With r2SCAN+rVV10, we obtain for the 8-formula-unit anatase TiO₂ cell containing 2 Al_Ti and 1 oxygen vacancy (V_O) (one quasirandom arrangement, vanishing stress tensor, sp. gr. P-1) (remark: not checked against measurements; the anatase cell is partly reconstructed) an effective number of nearest neighbors around Al of 4.8, a maximum displacement d_max of Al from its ideal site of 0.30 Å and a maximum displacement d_max of O from its ideal site of 1.28 Å.
Calculations on co-substituted orthorhombic HfO₂ (space group Pbcn, No. 60) with cation-site occupancies of 6.25% Al and 6.25% Sc and 3.12% of the O sublattice unoccupied to balance the charge (zero stress, one Hf₂₈Al₂Sc₂O₆₂ special quasirandom structure (SQS)) with r2SCAN+rVV10 yield an effective coordination number around Al of 4.9, an average bond length lav of Al of 1.863 Å, an effective coordination number around Hf of 5.7, an average bond length lav of Hf of 2.076 Å, an effective coordination number around Sc of 5.3 and an average bond length lav of Sc of 2.070 Å.
With r2SCAN+rVV10, we obtain for aluminum-doped HfO₂, monoclinic P21/c polymorph, 6.25% cation-site substitution, 1.56% of O sites vacant as compensation (+3% biaxial strain relative to the polar phase's (001) plane, lowest-energy orientation for this phase, one Hf₃₀Al₂O₆₃ SQS cell) an effective coordination number around Al of 5.0, an average bond length lav of Al of 1.919 Å, an effective coordination number around Hf of 6.5, an average bond length lav of Hf of 2.121 Å, an effective coordination number around O of 3.3 and an average bond length lav of O of 2.110 Å.
Calculations on layered hexagonal (held flat) AlN with In on 8.33% of the cation sites, with the dopants filling whole columns along c (stress-free, Al44In4N48 cell) with r2SCAN+rVV10 yield an effective coordination number around Al of 4.5, an average bond length lav of Al of 1.950 Å, an effective coordination number around In of 5.0, an average bond length lav of In of 2.123 Å, an effective coordination number around N of 4.5 and an average bond length lav of N of 1.960 Å.